Relaxed structures from a DFT study of the gas-phase protolysis Ta(CH3)3Cl2 + HBr → Ta(CH3)2BrCl2 + CH4

They can include metastable forms and fragments. Learned potentials proposed many of the starting structures.

A free molecule (1 Br, 2 C, 2 Cl, 6 H and 1 Ta atoms, singlet), relaxed in ωB97X-D3(BJ):
12
pbc="F F F"
Ta -0.683 -0.035 -0.109
Br -3.081 -0.161 -0.488
C 0.681 -1.296 -1.165
H 1.688 -1.023 -0.796
H 0.653 -1.119 -2.249
H 0.512 -2.36 -0.948
C 0.154 1.339 1.297
H -0.186 1.14 2.323
H 1.248 1.177 1.259
H -0.048 2.384 1.025
Cl -0.288 1.566 -1.736
Cl -0.649 -1.613 1.588

The reactants' complex (1 Br, 3 C, 2 Cl, 10 H and 1 Ta atoms, singlet), relaxed in ωB97X-D3(BJ):
17
pbc="F F F"
Ta 0.339 0.088 0.221
C 1.812 1.583 0.635
H 1.303 2.491 1.003
H 2.323 1.848 -0.307
H 2.559 1.263 1.374
C -1.436 0.029 1.412
H -1.762 -1.015 1.551
H -2.269 0.61 0.991
H -1.179 0.439 2.405
C 0.706 -1.312 -1.354
H 0.299 -0.999 -2.325
H 1.802 -1.427 -1.443
H 0.283 -2.295 -1.088
Cl -0.648 1.6 -1.277
Cl 1.336 -1.386 1.707
Br -3.025 -1.402 -1.663
H -2.442 -0.114 -1.841
